Simulation summary

formula & system & theory & remark & result \\
\hline
isolated system of one neutral argon atom and one neutral zirconium atom & lowest state found, E(AB) − E(A) − E(B) & scalar-relativistic r2SCAN & not checked against measurements & interaction energy (0.6 Å apart) 770.2 eV; interaction energy (0.7 Å apart) 481.9 eV; interaction energy (0.8 Å apart) 311.0 eV; interaction energy (0.9 Å apart) 202.0 eV \\
isolated system of one neutral lithium atom and one neutral cesium atom & lowest state found, E(AB) − E(A) − E(B) & scalar-relativistic Hartree-Fock & not checked against measurements & interaction energy (0.8 Å apart) 103.5 eV; interaction energy (0.9 Å apart) 71.17 eV; interaction energy (1 Å apart) 50.79 eV; interaction energy (1.1 Å apart) 37.04 eV; interaction energy (1.2 Å apart) 27.25 eV; interaction energy (1.3 Å apart) 20.09 eV \\